Q: What does HSE06 give for a substitutional antimony impurity at the tungsten site in hexagonal WMoSe₄ (P6̄m2) (1 of 4 replaced) (remark: doubtful: the step to a band edge, which was taken from another method's bands, may not hold here)?
A: The calculated gap between filled and empty levels is 0.000 eV.

Q: What does LDA give for a neutral tin-site vacancy in trigonal SnGeS₄ (P3m1) (supercell of 24 atoms)?
A: The calculated gap between filled and empty levels is 0.065 eV.

Task: estimate the r²SCAN result for a neutral tin-site vacancy (next to 1 Ge and 3 Sn) in triclinic SnGe₃ (P1) (supercell of 24 atoms).
Answer: calculated gap between filled and empty levels 0.000 eV

Task: estimate the r²SCAN result for trigonal Ca₃Ag₃P₂Bi (P3).
Answer: calculated gap between filled and empty levels 0.147 eV

Task: estimate the RPBE result for P substituting for Ge (next to 3 Ge and 1 Si) in GeSi3 (P21/m) (25% P).
Answer: calculated gap between filled and empty levels 0.000 eV

Q: What does PBE+D3(BJ) give for a substitutional zirconium impurity at the tin site (site 3 of 3) in trigonal Sn₃TiS₄Se₄ (P3m1) (1 of 12 replaced)?
A: The calculated gap between filled and empty levels is 0.121 eV.

Q: What does GGA-PBE give for SnSi5 (P3m1)?
A: The calculated gap between filled and empty levels is 0.100 eV.

Task: estimate the r²SCAN result for a substitutional arsenic impurity at the phosphorus site in trigonal Zn₂PBr (P3m1) (1 of 9 replaced).
Answer: calculated gap between filled and empty levels 0.216 eV

Task: estimate the GGA-PBEsol result for a neutral indium-on-aluminum antisite defect in trigonal In₃AlN₄ (P3m1) (supercell of 32 atoms).
Answer: calculated gap between filled and empty levels 0.164 eV

Task: estimate the PBE+D3(BJ) result for a neutral hydrogen interstitial defect in monoclinic In₄GaP₂Sb₃ (Cm) (supercell of 30 atoms).
Answer: calculated gap between filled and empty levels 0.000 eV

Q: What does AM05 give for a substitutional sulfur impurity at the germanium site (site 5 of 5) in monoclinic SiGe (Cm) (1 of 15 replaced)?
A: The calculated gap between filled and empty levels is 0.000 eV.

Task: estimate the PBEsol+D3 result for trigonal Ga₃As₂Sb (P3m1).
Answer: calculated gap between filled and empty levels 0.000 eV

Q: What does GGA-PBEsol give for a neutral indium-site vacancy (site 5 of 5) in trigonal In₅BN₄P₂ (P3m1) (supercell of 36 atoms) (remark: doubtful: the moment doesn't fit the electron count, so bands are partly filled on this k-mesh)?
A: The calculated gap between filled and empty levels is 0.000 eV.

Q: What does HSE06@PBE give for a neutral carbon self-interstitial in trigonal K₂PdC₂ (P3̄m1) (supercell of 30 atoms)?
A: The calculated gap between filled and empty levels is 0.779 eV.

Q: What does GFN1-xTB (tight binding) give for a neutral Cu interstitial in PbGeSi14 (P-42m) (32-atom cell)?
A: The calculated gap between filled and empty levels is 0.000 eV.

Task: estimate the LDA result for a substitutional phosphorus impurity at the germanium site (next to 4 Si) in trigonal Si₃Ge₂Sn (P3m1) (biaxially strained by +1% in the ordered crystal's own (0001) plane, 1 out of 8).
Answer: calculated gap between filled and empty levels 0.000 eV

Q: What does HSE06 give for monoclinic In₂Ga₃As₃Sb₂ (Cm)?
A: The calculated gap between filled and empty levels is 0.123 eV.

Task: estimate the GGA-PBE result for a substitutional nitrogen impurity at the arsenic site in zinc blende InAs (F4̄3m) (1 of 16 replaced).
Answer: calculated gap between filled and empty levels 0.000 eV

Task: estimate the r2SCAN+rVV10 result for a substitutional carbon impurity at the boron site in orthorhombic GaB₂As₃ (Imm2) (25% C-doped).
Answer: calculated gap between filled and empty levels 0.000 eV

Q: What does GGA-PBEsol give for a substitutional indium impurity at the tin site in tetragonal SnSi₃ (P4̄m2) (25% In-doped)?
A: The calculated gap between filled and empty levels is 0.000 eV.

Task: estimate the GGA-PBEsol result for a substitutional phosphorus impurity at the arsenic site in orthorhombic In₂GaAsSb₂ (Pmn2₁) (1 of 4 replaced).
Answer: calculated gap between filled and empty levels 0.000 eV

Task: estimate the HSE06@PBE result for a neutral chlorine-site vacancy in monoclinic NbS₂Cl₂ (C2/m) (supercell of 30 atoms).
Answer: calculated gap between filled and empty levels 1.228 eV, net spin moment of the cell 1 μB and largest spin moment on one atom 0.492 μB

Task: estimate the PW91 result for trigonal Nb₃VC₂ (P3m1).
Answer: calculated gap between filled and empty levels 0.000 eV

Q: What does GGA-PBEsol give for a neutral phosphorus-on-arsenic antisite defect (site 2 of 5) in trigonal In₆PAs₅ (P3m1) (supercell of 36 atoms)?
A: The calculated gap between filled and empty levels is 0.000 eV.